Computed values

## hydroxyl-covered monoclinic HfO₂(-111) with OH densities of 2.3 nm⁻² (terminal) and 2.3 nm⁻² (bridging), surface O atom (bonded to 3 Hf, and to Co of the adsorbate; 1.2 Å below the adsorbate-free surface's top heavy atom) beside the adsorbed product of the step Co(CO)3(NO) → Co(CO)2(NO)* + CO, adsorbed at a surface density of 0.76 × 10¹⁴ per cm²
HSE06 ΔSCF on r2SCAN+rVV10 geometries results
remark: its lab check passed, but had no case like this; the product may have lower forms; less sure, as electrons probably drifted into a level that the hole pulls down
core-level O 1s binding energy (from the vacuum level of the adsorbate-free surface, calibrated to one measured line): 535.63 eV
core-level O 1s binding-energy shift (relative to the substrate's own line): 0.43 eV